- Sn₂TeBr₂ in R-3m: r2SCAN+rVV10 effective mass of electrons in the (001) plane 0.19 m_e, electron effective mass along c 1.8 m_e
- Ac₂HgO₂S₂ in P-3m1: r2SCAN+rVV10 effective mass of electrons in the (001) plane 0.58 m_e, electron effective mass along c 0.40 m_e